Relaxed structures from a DFT study of Be on Si's site at the C core of the 90° Shockley partial in SiC (F-43m)

They can include metastable forms and reference structures, such as a clean host or a free molecule. Learned potentials proposed many of the starting structures, and made any amorphous part.

The defect in the dipole's cell (BeC288Si287, net moment 2 μB), relaxed in r2SCAN:
576
Lattice="15.0888 -15.1411 0.0158 16.9147 15.1411 -0.0209 0 0 12.3218" pbc="T T T"
C 12.055 -10.415 0.01
Si 13.837 -9.778 0.009
C 8.443 -7.883 0.016
C 15.646 -5.362 0.005
C 20.931 -5.377 0.01
Si 6.601 -4.7 0.011
Si 17.437 -4.731 0.004
C 22.75 -2.9 0.022
C 27.843 -2.917 0.005
C 6.526 -2.805 0.006
C 12.191 -2.824 0.001
C 17.536 -2.842 0.002
Si 2.875 -2.198 0.01
Si 14.034 -2.199 0.002
C 2.624 -0.309 0.027
C 14.286 -0.314 0.004
Si 0.81 0.324 0
Si 6.047 0.369 0.021
C 16.275 2.212 -0.003
C 27.269 2.157 0.005
Si 18.081 2.843 -0.006
Si 29.043 2.828 -0.007
Si 12.825 2.902 -0.001
C 18.153 4.735 0
C 23.549 4.681 0.028
C 12.865 4.764 0.005
Si 25.351 5.327 0.004
Si 14.629 5.38 0.002
Si 19.95 5.354 0.004
C 9.341 7.237 -0.003
C 14.636 7.256 0.005
C 19.967 7.254 0.002
Si 11.1 7.856 0.019
Si 16.399 7.889 -0.001
Si 21.756 7.885 0.006
C 11.085 9.715 0.049
C 16.364 9.776 -0.005
C 21.732 9.789 -0.004
Si 12.822 10.354 0.005
Si 18.126 10.408 -0.008
C 18.032 12.3 -0.016
Si 14.466 12.906 -0.019
Si 10.924 0.504 0.123
Si 23.543 2.751 0.064
Si 24.517 -2.332 0.165
C 25.056 -0.503 0.607
Si 8.799 0.512 1.18
C 26.591 -0.494 1.317
C 13.054 -12.935 1.546
Si 14.814 -12.294 1.549
C 14.74 -10.405 1.548
C 20.033 -10.366 1.531
Si 16.507 -9.768 1.546
C 11.131 -7.887 1.547
C 16.493 -7.883 1.545
C 21.778 -7.88 1.537
Si 12.931 -7.255 1.547
Si 23.551 -7.286 1.546
Si 18.266 -7.247 1.543
C 12.966 -5.352 1.547
C 18.294 -5.367 1.544
C 7.55 -5.299 1.547
Si 20.074 -4.752 1.544
Si 9.367 -4.667 1.51
Si 14.774 -4.73 1.546
C 20.148 -2.867 1.54
C 14.876 -2.836 1.547
C 9.407 -2.734 1.453
Si 21.927 -2.278 1.548
Si 11.332 -2.158 1.526
Si 16.697 -2.204 1.539
C 22.169 -0.382 1.489
C 16.932 -0.316 1.526
Si 18.762 0.312 1.497
Si 30.173 0.311 1.51
C 3.262 2.23 1.533
C 13.644 2.221 1.54
C 18.958 2.202 1.528
C 8.447 2.318 1.468
Si 20.796 2.803 1.533
Si 4.982 2.911 1.515
Si 15.426 2.853 1.539
Si 10.202 2.951 1.528
C 15.494 4.738 1.542
C 20.846 4.71 1.543
C 26.244 4.665 1.539
C 10.22 4.792 1.539
Si 6.699 5.41 1.507
Si 11.989 5.385 1.545
Si 17.275 5.37 1.54
C 17.29 7.26 1.54
C 22.667 7.252 1.549
Si 13.746 7.875 1.547
Si 19.07 7.89 1.54
C 13.716 9.75 1.549
C 19.041 9.787 1.535
Si 15.461 10.395 1.536
Si 20.82 10.427 1.535
C 15.371 12.282 1.523
Si 17.108 12.929 1.523
C 16.893 14.822 1.516
Si 11.131 -9.806 1.551
Si 7.545 -7.236 1.559
C 23.54 -5.443 1.562
Si 25.288 -4.841 1.623
C 3.826 -2.814 1.555
Si 26.961 -2.333 1.554
Si 5.609 -2.151 1.567
C 5.337 -0.261 1.611
C 11.736 -0.298 1.587
Si 3.475 0.347 1.561
Si 13.496 0.335 1.556
Si 26.268 2.723 1.551
Si 22.654 5.325 1.567
C 11.99 7.242 1.557
C 25.262 -2.996 1.715
C 24.384 2.106 1.656
Si 23.918 0.226 1.869
C 9.089 -0.278 2.911
Si 8.595 -2.113 3.026
C 29.281 -0.336 3.01
Si 21.341 0.265 3.018
Si 27.399 0.261 2.962
Si 7.58 2.956 3.017
C 7.58 4.803 3.044
C 15.717 -12.926 3.088
Si 17.463 -12.281 3.091
C 12.052 -10.423 3.088
C 17.397 -10.401 3.086
Si 13.834 -9.782 3.087
Si 19.151 -9.755 3.081
C 8.443 -7.885 3.096
C 13.825 -7.887 3.086
C 19.134 -7.887 3.082
Si 15.61 -7.255 3.084
Si 20.9 -7.269 3.08
Si 10.237 -7.235 3.084
C 15.646 -5.365 3.084
C 20.904 -5.415 3.084
C 10.257 -5.304 3.072
Si 22.674 -4.847 3.092
Si 12.081 -4.707 3.086
Si 17.435 -4.734 3.082
Si 6.652 -4.645 3.093
C 22.673 -3.02 3.089
C 27.848 -2.903 3.102
C 12.161 -2.805 3.095
C 17.533 -2.846 3.079
C 6.647 -2.672 3.091
Si 2.866 -2.2 3.088
Si 14.023 -2.193 3.089
Si 19.329 -2.223 3.077
C 2.629 -0.307 3.087
C 14.287 -0.308 3.107
C 19.543 -0.333 3.056
Si 0.822 0.325 3.07
Si 16.103 0.326 3.082
Si 10.866 0.354 3.096
C 11.015 2.237 3.062
C 16.282 2.213 3.077
C 21.657 2.157 3.096
C 27.244 2.162 3.064
C 5.825 2.348 3.067
Si 18.087 2.842 3.072
Si 29.031 2.817 3.06
Si 12.791 2.86 3.076
C 12.847 4.735 3.083
C 18.158 4.737 3.078
C 23.546 4.68 3.128
Si 25.352 5.324 3.086
Si 9.345 5.406 3.074
Si 14.619 5.366 3.082
Si 19.957 5.357 3.082
C 14.63 7.245 3.085
C 9.339 7.252 3.083
C 19.977 7.265 3.08
Si 11.107 7.85 3.102
Si 16.395 7.884 3.081
Si 21.771 7.902 3.085
C 11.091 9.699 3.13
C 16.361 9.771 3.077
C 21.763 9.828 3.075
Si 12.824 10.357 3.095
Si 18.123 10.406 3.073
C 18.027 12.296 3.064
Si 14.462 12.915 3.056
Si 6.002 0.505 3.2
Si 23.533 2.753 3.185
Si 24.354 -2.353 3.267
C 23.843 -0.515 3.731
Si 8.117 0.518 4.266
C 22.302 -0.503 4.404
C 26.734 -0.382 4.548
C 13.04 -12.939 4.622
Si 14.807 -12.299 4.627
C 14.736 -10.409 4.628
C 20.032 -10.363 4.629
Si 11.149 -9.784 4.629
Si 16.504 -9.771 4.627
C 11.141 -7.874 4.623
C 16.49 -7.886 4.625
C 21.779 -7.878 4.622
Si 18.262 -7.251 4.623
Si 23.551 -7.276 4.642
Si 7.544 -7.237 4.637
Si 12.937 -7.25 4.625
C 12.971 -5.352 4.622
C 18.288 -5.374 4.622
C 23.541 -5.427 4.644
C 7.55 -5.303 4.633
Si 20.067 -4.765 4.622
Si 9.364 -4.669 4.624
Si 14.777 -4.73 4.623
C 20.134 -2.891 4.619
C 3.81 -2.83 4.623
C 14.882 -2.84 4.623
C 9.401 -2.736 4.622
Si 21.91 -2.334 4.616
Si 26.955 -2.276 4.633
Si 5.579 -2.154 4.627
Si 16.699 -2.204 4.62
C 16.932 -0.317 4.619
Si 3.421 0.342 4.641
Si 13.441 0.343 4.646
Si 18.742 0.316 4.601
Si 30.151 0.308 4.57
C 3.257 2.231 4.62
C 13.634 2.222 4.621
C 18.946 2.207 4.616
C 8.438 2.32 4.553
Si 15.424 2.85 4.617
Si 20.776 2.817 4.621
Si 26.338 2.803 4.637
Si 4.979 2.916 4.621
Si 10.196 2.909 4.597
C 15.492 4.736 4.621
C 20.839 4.72 4.627
C 26.28 4.71 4.622
C 10.216 4.766 4.609
Si 22.647 5.337 4.649
Si 6.701 5.409 4.596
Si 11.984 5.375 4.626
Si 17.275 5.366 4.619
C 11.988 7.236 4.638
C 17.29 7.257 4.62
C 22.664 7.258 4.63
Si 13.745 7.869 4.627
Si 19.069 7.886 4.62
C 13.717 9.742 4.628
C 19.038 9.781 4.613
Si 15.46 10.396 4.616
Si 20.815 10.419 4.614
C 15.37 12.287 4.602
Si 17.108 12.931 4.601
C 16.892 14.824 4.583
Si 25.296 -4.83 4.688
C 25.276 -2.976 4.74
Si 11.295 -2.159 4.651
C 5.182 -0.285 4.678
C 11.573 -0.272 4.692
C 24.557 2.14 4.741
Si 24.986 0.252 4.957
C 7.825 -0.287 5.979
Si 8.321 -2.147 6.099
C 19.629 -0.335 6.1
C 29.362 -0.34 6.126
Si 21.515 0.254 6.051
Si 27.564 0.259 6.082
C 21.689 2.158 6.137
C 5.874 2.257 6.145
Si 7.586 2.942 6.105
C 7.58 4.79 6.128
Si 9.345 5.395 6.148
C 18.032 12.299 6.146
Si 14.466 12.906 6.144
C 15.711 -12.926 6.169
Si 17.458 -12.28 6.171
C 12.055 -10.415 6.171
C 17.397 -10.396 6.167
Si 13.837 -9.778 6.17
Si 19.15 -9.737 6.163
C 8.443 -7.883 6.177
C 13.825 -7.882 6.167
C 19.14 -7.868 6.162
Si 15.611 -7.253 6.167
Si 10.242 -7.244 6.165
Si 20.912 -7.246 6.165
C 15.645 -5.362 6.165
C 20.929 -5.378 6.16
C 10.272 -5.329 6.152
Si 22.714 -4.793 6.213
Si 6.601 -4.7 6.172
Si 12.091 -4.718 6.163
Si 17.436 -4.731 6.16
C 22.749 -2.901 6.184
C 27.843 -2.917 6.17
C 6.526 -2.805 6.166
C 12.191 -2.824 6.162
C 17.535 -2.842 6.159
Si 2.875 -2.198 6.171
Si 14.034 -2.199 6.163
Si 19.339 -2.218 6.151
C 2.624 -0.309 6.188
C 14.286 -0.314 6.165
Si 0.81 0.324 6.161
Si 16.093 0.325 6.152
Si 6.047 0.369 6.182
C 16.275 2.212 6.158
C 27.269 2.156 6.166
C 11.066 2.343 6.154
Si 18.081 2.843 6.155
Si 23.544 2.751 6.227
Si 29.042 2.828 6.154
Si 12.825 2.902 6.16
C 18.153 4.735 6.161
C 23.549 4.681 6.189
C 12.865 4.764 6.166
Si 25.351 5.327 6.165
Si 14.629 5.38 6.163
Si 19.95 5.354 6.165
C 9.34 7.237 6.158
C 14.636 7.256 6.167
C 19.967 7.254 6.163
Si 11.099 7.856 6.181
Si 16.399 7.889 6.161
Si 21.756 7.885 6.167
C 11.081 9.715 6.21
C 16.364 9.776 6.157
C 21.732 9.789 6.157
Si 12.82 10.354 6.168
Si 18.126 10.408 6.154
Si 24.516 -2.332 6.335
Si 10.923 0.504 6.284
C 25.055 -0.503 6.768
Si 8.799 0.513 7.341
C 26.589 -0.496 7.477
C 9.407 -2.734 7.614
C 22.168 -0.385 7.648
C 8.447 2.318 7.629
C 13.054 -12.935 7.707
Si 14.814 -12.294 7.71
C 14.741 -10.405 7.709
C 20.034 -10.366 7.691
Si 11.131 -9.806 7.713
Si 16.508 -9.767 7.708
C 11.131 -7.887 7.708
C 16.496 -7.882 7.706
C 21.782 -7.883 7.696
Si 12.932 -7.255 7.709
Si 23.548 -7.258 7.718
Si 7.545 -7.236 7.72
Si 18.271 -7.244 7.704
C 12.967 -5.352 7.708
C 18.292 -5.366 7.7
C 23.528 -5.449 7.717
C 7.55 -5.299 7.708
Si 9.367 -4.667 7.671
Si 14.775 -4.73 7.707
Si 20.086 -4.736 7.695
C 20.143 -2.861 7.694
C 3.826 -2.814 7.716
C 14.877 -2.836 7.708
Si 21.936 -2.299 7.736
Si 26.953 -2.336 7.719
Si 5.609 -2.151 7.728
Si 11.333 -2.158 7.688
Si 16.699 -2.205 7.699
C 11.736 -0.298 7.748
C 16.932 -0.317 7.686
Si 3.475 0.348 7.723
Si 13.496 0.335 7.717
Si 18.763 0.31 7.659
Si 30.172 0.311 7.671
C 3.262 2.23 7.694
C 13.644 2.221 7.701
C 18.959 2.2 7.688
Si 26.266 2.722 7.713
Si 20.797 2.802 7.694
Si 4.982 2.911 7.676
Si 15.426 2.853 7.701
Si 10.201 2.953 7.688
C 15.494 4.738 7.703
C 20.846 4.709 7.703
C 26.244 4.665 7.7
C 10.219 4.794 7.7
Si 22.654 5.325 7.728
Si 6.701 5.411 7.669
Si 11.988 5.386 7.706
Si 17.275 5.369 7.701
C 11.988 7.243 7.718
C 17.29 7.26 7.702
C 22.667 7.252 7.71
Si 13.744 7.875 7.708
Si 19.07 7.89 7.701
C 13.713 9.75 7.71
C 19.041 9.787 7.697
Si 15.458 10.395 7.698
Si 20.82 10.427 7.696
C 15.371 12.281 7.685
Si 17.107 12.929 7.684
C 16.893 14.822 7.678
Si 25.252 -4.849 7.796
C 5.337 -0.261 7.772
C 24.384 2.104 7.817
C 25.256 -3.002 7.878
Si 23.914 0.219 8.035
C 9.089 -0.278 9.072
Si 27.397 0.26 9.123
C 15.718 -12.925 9.249
C 12.052 -10.423 9.249
C 17.399 -10.398 9.247
Si 13.835 -9.782 9.248
Si 19.156 -9.754 9.241
C 13.826 -7.886 9.247
C 19.14 -7.882 9.243
Si 15.613 -7.254 9.246
Si 20.929 -7.263 9.239
Si 10.237 -7.235 9.245
C 15.648 -5.365 9.245
C 20.809 -5.429 9.241
C 10.257 -5.304 9.233
Si 12.082 -4.707 9.247
Si 17.441 -4.733 9.243
C 22.643 -3.053 9.247
C 17.534 -2.846 9.241
Si 2.866 -2.2 9.249
Si 19.331 -2.226 9.237
Si 8.595 -2.112 9.187
C 2.629 -0.307 9.248
C 19.543 -0.335 9.216
C 29.28 -0.337 9.171
Si 0.822 0.325 9.231
Si 16.104 0.325 9.243
Si 21.344 0.261 9.179
C 11.014 2.239 9.223
C 16.282 2.213 9.238
C 27.244 2.162 9.225
C 5.826 2.348 9.228
Si 18.088 2.841 9.233
Si 29.031 2.817 9.221
Si 12.791 2.861 9.237
Si 7.58 2.957 9.178
C 12.846 4.736 9.244
C 18.158 4.736 9.239
C 7.581 4.802 9.205
Si 25.352 5.323 9.247
Si 9.343 5.413 9.235
Si 14.618 5.366 9.243
Si 19.957 5.356 9.243
C 14.629 7.245 9.246
C 9.339 7.253 9.243
C 19.977 7.264 9.241
Si 16.394 7.883 9.241
Si 21.771 7.902 9.246
C 16.36 9.771 9.237
C 21.763 9.828 9.236
Si 18.122 10.405 9.234
C 18.027 12.296 9.225
Si 14.459 12.914 9.216
Si 17.465 -12.28 9.252
C 8.443 -7.885 9.257
Be 22.843 -4.801 9.254
Si 6.652 -4.645 9.254
C 27.845 -2.904 9.263
C 12.162 -2.805 9.256
C 6.647 -2.672 9.252
Si 14.025 -2.193 9.25
C 14.287 -0.308 9.268
Si 10.866 0.355 9.257
C 21.657 2.156 9.257
Si 23.532 2.751 9.346
C 23.546 4.68 9.289
Si 11.101 7.853 9.263
C 11.086 9.699 9.291
Si 12.814 10.356 9.255
Si 24.316 -2.391 9.426
Si 6.002 0.505 9.361
C 23.835 -0.521 9.897
Si 8.117 0.518 10.427
C 22.299 -0.502 10.571
C 26.733 -0.383 10.708
Si 30.15 0.308 10.73
C 8.438 2.321 10.714
C 16.891 14.825 10.744
C 13.04 -12.938 10.783
Si 14.808 -12.299 10.788
C 14.737 -10.408 10.789
C 20.034 -10.362 10.791
Si 11.149 -9.784 10.79
Si 16.506 -9.77 10.787
C 11.141 -7.874 10.784
C 16.493 -7.885 10.786
C 21.785 -7.879 10.783
Si 7.544 -7.237 10.798
Si 12.937 -7.249 10.785
Si 18.268 -7.248 10.783
Si 23.55 -7.244 10.791
C 12.972 -5.352 10.782
C 18.29 -5.373 10.786
C 23.541 -5.43 10.812
C 7.55 -5.303 10.794
Si 25.269 -4.839 10.844
Si 9.364 -4.669 10.785
Si 14.778 -4.73 10.784
Si 20.082 -4.748 10.792
C 20.13 -2.884 10.786
C 3.81 -2.83 10.784
C 14.883 -2.84 10.784
C 9.401 -2.736 10.783
Si 21.916 -2.349 10.751
Si 26.947 -2.279 10.789
Si 5.579 -2.154 10.788
Si 11.295 -2.159 10.811
Si 16.7 -2.205 10.781
C 5.182 -0.285 10.839
C 16.932 -0.318 10.781
Si 3.422 0.342 10.802
Si 13.441 0.343 10.806
Si 18.743 0.314 10.763
C 3.257 2.231 10.781
C 13.634 2.222 10.781
C 18.947 2.206 10.777
Si 15.424 2.85 10.777
Si 20.777 2.817 10.781
Si 26.338 2.801 10.798
Si 4.98 2.916 10.781
Si 10.196 2.911 10.758
C 15.492 4.736 10.782
C 20.839 4.72 10.788
C 26.28 4.709 10.782
C 10.215 4.768 10.77
Si 22.647 5.337 10.809
Si 6.704 5.412 10.756
Si 11.983 5.377 10.786
Si 17.275 5.366 10.78
C 11.987 7.236 10.799
C 17.289 7.257 10.78
C 22.664 7.258 10.791
Si 13.744 7.87 10.788
Si 19.069 7.885 10.781
C 13.715 9.742 10.788
C 19.038 9.781 10.774
Si 15.458 10.396 10.776
Si 20.815 10.419 10.774
C 15.369 12.286 10.762
Si 17.108 12.931 10.762
C 25.271 -2.98 10.899
C 11.573 -0.272 10.853
C 24.557 2.138 10.901
Si 24.983 0.247 11.114
C 7.825 -0.287 12.14
Si 21.516 0.253 12.204
Si 27.564 0.26 12.241
C 15.711 -12.926 12.33
Si 17.458 -12.28 12.332
C 17.397 -10.396 12.328
Si 19.151 -9.737 12.323
C 13.825 -7.882 12.328
C 19.141 -7.868 12.324
Si 15.612 -7.253 12.327
Si 10.242 -7.244 12.325
Si 20.913 -7.245 12.318
C 10.272 -5.329 12.313
Si 22.718 -4.793 12.315
Si 12.091 -4.718 12.323
Si 19.34 -2.217 12.314
Si 8.321 -2.147 12.26
C 19.629 -0.334 12.265
C 29.362 -0.339 12.286
Si 16.093 0.325 12.313
C 21.689 2.157 12.299
C 5.874 2.257 12.306
C 11.066 2.343 12.314
Si 7.586 2.943 12.266
C 7.58 4.79 12.29
Si 9.346 5.396 12.309
